crystal & theory & average phonon frequency of the Zn atoms [cm⁻¹] & average phonon frequency of the Cl atoms [cm⁻¹] \\
\hline
alpha-ZnCl$_2$ & r2SCAN+rVV10 & 150 & 184 \\